DFT results

According to r2SCAN meta-GGA, Ti₂Ge₂N in P6₃/mmc has a net magnetic moment μ of 0.00 μB per atom. At the r2SCAN meta-GGA level, Y₂Pb₂O₇ in Fd3̄m shows a net magnetic moment μ of 0.00 μB per atom. At the r²SCANh level, Sc₁₅PtGe₈Se₃₂ in C2/m (remark: the magnetic order is undecided) shows a net magnetic moment μ of 0.02 μB per atom. At the r2SCAN meta-GGA level, SnNi₃Ge₂ in Immm shows a net magnetic moment μ of 0.00 μB per atom. At the r²SCAN+U level, Cr₂Ni₃O₆ in C2/m shows a net magnetic moment μ of 0.00 μB per atom. At the r2SCAN meta-GGA level, Pt₈V in I4/mmm (remark: the magnetic order is undecided) shows a net magnetic moment μ of 0.02 μB per atom. According to r2SCAN meta-GGA, NaPt8Si6 in P4/mmm has a net magnetic moment μ of 0.00 μB per atom. According to r2SCAN meta-GGA, LuRuAl in Cmcm has a net magnetic moment μ of 0.00 μB per atom.